Simulation summary

According to r2SCAN, CsPO2N2H4 (P43212, No. 96) has a mean atomic volume of 12.1 A^3/atom.
According to a learned potential, Reuss's bound at 300 K, on a structure that the potential relaxed and DFT didn't, Sc6MoO12 (R-3) has a MLFF Reuss bound on the bulk modulus at T = 300 K of 178.1 GPa.
According to r2SCAN+rVV10, Pt2InTe3 (P-3m1, No. 164) has a ΔEf of -0.49 eV/atom.
According to r2SCAN, the (0 0 1) facet of YTa2N4 (Pnma, No. 62) has an electron work function of 2.99 eV.